Crystal, Symmetry, System, Functional, Remark, Result
tetragonal NTi₂, P4₂/mnm, "Iᵢ, most stable site, I next to 8 Ti and 3 N, host Ti/N displaced off the lattice sites", r²SCAN, "rough, from a coarse k-mesh", Ω_rel 22.0 Å³
aqueous-phase reaction of H₂O₂ with the titanium silicate model cluster TiF₃–OSi(OH)₃ that breaks the Ti–O bond but preserves the O–O bond, -, "3 further explicit waters, etchant at 1 mol/L, a path on which the metal first binds the new group", PBE0-D3(BJ)/SMD//B3LYP-D4, "this method missed its lab check; in ωB97M-V/SMD it lies below a neighboring minimum, so is no barrier from that side; includes the metal's uptake of water; the metal may hold too few waters; forms with a further bridge, which can be much lower, were left out", ΔG(separated reactants → TS2) at 25 °C (H transfer) -12.0 kJ/mol; Gibbs free energy change at 25 °C from the isolated reactants to the third transition state (transfer of hydrogen) -18.1 kJ/mol; TS4 Gibbs energy ΔG referenced to the separate reactants at 25 °C (transfer of hydrogen) -20.6 kJ/mol
intermediate in the gas-phase ligand-exchange reaction Ta(CH₃O)₅ + Al(CH₃)₃ → Ta(CH₃O)₄(CH₃) + Al(CH₃O)(CH₃)₂, -, "singlet, with both the old and the new bonds", ωB97M-V//ωB97X-D3(BJ), not checked against measurements, "H_rel (298 K, separated reactants as zero) -126.8 kJ/mol"
oxidation of the Ge-H bond of Ge(SiH₃)₃-H (SiGe cluster model) by peracetic acid(aq) with HF(aq), -, "3 further explicit waters, etchant at 1 mol/L, its parts already together, one-step oxidation", r2SCAN-D4/SMD//B3LYP-D4, "this method missed its lab check; the change with temperature is unreliable; B3LYP-D4 and ωB97M-V disagree, so the saddle may be misplaced; ωB97M-V's barriers for Ge and SiGe are far above those from measured etch rates", base-10 logarithm of the per-bond Eyring rate in s⁻¹ at 80 °C and a pre-associated etchant concentration of 1 mol L⁻¹ 2.0
ferroelectric o-phase (Pca21) Hf₀.₅Zr₀.₅O₂ (001) layer between two grounded Mo (110) contacts, -, "8 cation planes thick, ordered alloy, bcc Mo strained to fit the film, abrupt single-domain model, polarization counted from cubic fluorite, with 1/6 O removed for each outermost cation at its top interface", RPBE on r2SCAN+rVV10 geometries, "not checked against measurements; such voltages were far off in lab checks, mostly with the wrong sign", built-in bias from the top-minus-bottom electron barrier difference at zero electric displacement 0.08 V
glassy In₂O₃, -, "In atom (bonded to 5 O; to 6 O without the defect; 2.18 Å from the defect) at an O vacancy (charge 0; the missing O was bonded to 4 In; nearest metals In at 1.8 Å, In at 1.9 Å, In at 2.2 Å, In at 2.9 Å and In at 3.5 Å)", r²SCAN, "such values missed their lab check, which had only other elements; a learned potential made the glass; it may ionize in a larger cell", QCC C_Q for In-115 -200 MHz; asymmetry parameter of the nuclear quadrupole interaction 0.82
glassy Ga₂O₃, -, "O atom (of a hydroxyl; neighbours Ga at 1.83 Å (which has 4 O), Ga at 2.03 Å (6 O); H at 0.978 Å; 0.98 Å from the defect) at interstitial H (charge -1; as a hydroxyl; nearest metals Ga at 2.3 Å, Ga at 2.5 Å, Ga at 2.7 Å, Ga at 2.8 Å and Ga at 3.0 Å)", LAK ΔSCF on r2SCAN geometries, "a learned potential made the glass; metals trap two of the electrons; includes a lasting rearrangement of the glass; without the cell's charged background, about 0.2 eV higher per unit of positive charge", O 1s core-level shift (CLS) from the mean O binding energy in the pristine film 1.05 eV
4H-SiC, P63mc, "Sc on Si's site next to vanadium (V, which isn't a vacancy) on Si's site, 4H polytype, charge +1, spin 1/2, on the quasi-cubic site of Si and the quasi-cubic site of Si, about C1 symmetry, nucleus: C with 3 Si at 1.86 to 1.88 Å and 1 Sc at 2.17 Å, with the most spin", HSE06, -, isotropic HFCC for ¹³C 58.0 MHz; dipolar ¹³C hyperfine coupling constant T (A∥ = a_iso + 2T) 53.2 MHz; Voronoi spin population of the atom 0.563 electrons; l = 0 projected spin population in the atom's PAW sphere 0.018 electrons; N_p↑ − N_p↓ in the atom's PAW sphere 0.301 electrons
sinoite (N₂OSi₂), -, "nearest-neighbor P_Si–P_Si pair, charge +1, spin 1/2, about C1 symmetry, nucleus: N with 1 P at 1.66 Å and 2 Si at 1.74 to 1.75 Å, 1.66 Å from the atom with the most spin", DD-PBE0 on HSE06 geometries, this charge is never the stable one, a_iso(¹⁴N) 31.4 MHz; axial part b of the ¹⁴N hyperfine interaction (A∥ = a_iso + 2b) 6.02 MHz; e²Qq/h (¹⁴N) -2.84 MHz; Voronoi spin population of the atom 0.112 electrons
"TiO₂:Y,W (rutile, 2 Y_Ti + 1 W_Ti in 16 f.u.)", -, "lowest arrangement found, stress-free, space group P1, the ideal rutile cell's axes a ≤ b", PBEsol, the same calculation in PBEsol on the r2SCAN+rVV10 structure missed its lab check; the rutile cell can't hold a distortion that may lower it, electronic dielectric constant along a 6.64; relative permittivity at optical frequencies for E ∥ b 6.63; ε_∞ along c 7.34
Ni, Fm-3m, "in shear on (111) along [1-10], other stresses relaxed", RPBE, -, true stress in shear at 15.8% strain 5.66 GPa; true stress in shear at 17.5% strain 5.26 GPa
gas-phase reaction Si(OCH₃)₂(OH)₂ + H₂O → Si(OCH₃)(OH)₃ + CH₃OH, -, -, CCSD(T)//ωB97X-D3(BJ), the same calculation in ωB97M-V missed its lab check on activation energies, ΔH‡(298 K) relative to separated reactants on the singlet surface 80.8 kJ/mol